| formula | symmetry | system | functional | remark | result |
|---|---|---|---|---|---|
| AuInO3 | C2/c | -3% biaxial strain in the (010) plane | DFT-PBE | doubtful | average nearest-neighbor distance ⟨dNN⟩ 2.046 Å |
| Sr3ZrTiRuO9 | No. 156 | -0.8% uniaxial deformation along [0001] | DFT-PBEsol | - | mean transverse normal strain 0.247 % |
| In2SeS | No. 31 | - | DFT-r2SCAN | - | hole effective mass (harmonic mean over directions) 0.574 m0 |
| KMoIn2F6 | Fm-3m | - | MACE-MPA-0 (machine-learned potential) | - | atomic volume 19.9 Å³ per atom |